With HSE06, we obtain for Zn on Al's site next to interstitial H in alpha-Al2O3 (R-3c) a pair binding energy (Fermi energy at the valence band edge, energy released on pairing) of 0.24 eV, a pair binding energy (Fermi energy at mid-gap, energy released on pairing) of 0.89 eV, a pair binding energy (Fermi energy at the conduction band edge, energy released on pairing) of -0.20 eV and a pair binding energy (neutral defects, energy released on pairing) of 5.94 eV.

Calculations on the strontium–tantalum complex (Sr_Hf–Ta_Hf) in ferroelectric orthorhombic hafnium dioxide with PBE0 yield a pair binding energy (Sr_Hf^{2-} + Ta_Hf^{+} → (Sr_Hf-Ta_Hf)^{-}, energy released on pairing) of 0.53 eV and a pair binding energy (Sr_Hf^{2-} + Ta_Hf^{0} → (Sr_Hf-Ta_Hf)^{2-}, energy released on pairing) of 0.22 eV.

With HSE06, we obtain for the chlorine–chlorine complex (Cl_Se–Cl_Se) in zinc(II) selenide (remark: the host may rearrange around Cl_Se–Cl_Se(0)) a pair binding energy (Fermi energy at the conduction band edge, energy released on pairing) of 0.38 eV and a pair binding energy (neutral defects, energy released on pairing) of 0.38 eV.

Calculations on the vacancy–vacancy complex (V_O–V_O) in alpha-quartz germanium oxide (No. 152) with HSE06 (remark: v_O–v_O(+2) may not be converged) yield a pair binding energy (V_O^{0} + V_O^{2+} → (V_O-V_O)^{2+}, energy released on pairing) of 0.56 eV.